InGaZnO4 in a low-density amorphous state at 4.75 g/cm³, O atom (neighbours Zn at 1.90 Å (which has 2 O), Zn at 1.99 Å (4 O), In at 2.21 Å (6 O); 2.29 Å from the defect) at an O vacancy holding one H (charge 0; as H on metal; the missing O was bonded to 1 In and 3 Zn; nearest metals Zn at 1.8 Å, Zn at 1.9 Å, In at 2.1 Å, Zn at 2.3 Å and Zn at 3.4 Å) / LAK on r²SCAN geometries (remark: not checked against measurements; a learned potential made the glass; this form is never the stable one in HSE06) / A_iso(¹⁷O): -52.6 MHz / ¹⁷O hyperfine tensor eigenvalue closest to zero: -39.9 MHz / ¹⁷O HFC tensor principal value of intermediate magnitude: -40.2 MHz / ¹⁷O hyperfine coupling Azz (largest-magnitude principal value): -77.6 MHz
non-crystalline In-Zn oxide of metal composition In:Zn = 1:5, O atom (neighbours Zn at 1.91 Å (which has 4 O), Zn at 1.92 Å (4 O), Zn at 2.12 Å (5 O), Zn at 2.14 Å (4 O); 2.78 Å from the defect) at an O vacancy with one H 2.1 Å away (charge 0; as H on metal; the missing O was bonded to 4 Zn; the metals nearest to the vacant site are Zn at 1.9 Å, Zn at 2.0 Å, Zn at 2.1 Å, Zn at 2.4 Å and Zn at 2.7 Å) / DFT (r2SCAN) (remark: not checked against measurements; a learned potential made the glass; it may ionize in a larger cell; this form is never the stable one in HSE06) / A_iso(¹⁷O): -64.8 MHz / ¹⁷O hyperfine tensor eigenvalue closest to zero: -55.9 MHz / ¹⁷O HFC tensor principal value of intermediate magnitude: -56.0 MHz / ¹⁷O hyperfine coupling Azz (largest-magnitude principal value): -82.6 MHz
non-crystalline In-Ga oxide of metal composition In:Ga = 2:1, O atom (neighbours Ga at 1.82 Å (which has 5 O), In at 2.08 Å (5 O), In at 2.27 Å (5 O); 3.35 Å from the defect) at an O vacancy with one H 2.7 Å away (charge 0; as H on metal; the missing O was bonded to 2 In and 2 Ga; the metals nearest to the vacant site are In at 1.9 Å, Ga at 2.1 Å, In at 2.2 Å, Ga at 2.5 Å and Ga at 3.6 Å) / HSE06 on r²SCAN geometries (remark: not checked against measurements; a learned potential made the glass; this form is never the stable one in HSE06) / A_iso(¹⁷O): -32.6 MHz / ¹⁷O hyperfine tensor eigenvalue closest to zero: -25.6 MHz / ¹⁷O HFC tensor principal value of intermediate magnitude: -25.8 MHz / ¹⁷O hyperfine coupling Azz (largest-magnitude principal value): -46.5 MHz
amorphous In-Ga-Zn-O (In:Ga:Zn = 2:1:2), O atom (neighbours Ga at 1.79 Å (which has 3 O), Zn at 1.91 Å (4 O), In at 2.15 Å (5 O); 2.91 Å from the defect) at an O vacancy with one H 3.8 Å away (charge 0; as H on metal; the missing O was bonded to 2 In and 1 Zn; the metals nearest to the vacant site are Zn at 1.6 Å, Ga at 1.8 Å, Zn at 2.2 Å, Zn at 3.1 Å and In at 3.1 Å) / DFT (r2SCAN) (remark: not checked against measurements; a learned potential made the glass; this form is never the stable one in HSE06) / A_iso(¹⁷O): -43.2 MHz / ¹⁷O hyperfine tensor eigenvalue closest to zero: -30.2 MHz / ¹⁷O HFC tensor principal value of intermediate magnitude: -30.5 MHz / ¹⁷O hyperfine coupling Azz (largest-magnitude principal value): -68.9 MHz